At the PET-OMAD-S+D3(BJ) (machine-learned potential) level, ordered Hf$_{0.5}$Zr$_{0.25}$Ti$_{0.25}$S$_{2}$ (#6) (remark: doubtful: the cell and its end members may not have kept one structure) shows an E$_{mix}$ (ref. HfZrS$_{4}$ and HfTiS$_{4}$, both P2/m) of 7.191 meV/atom.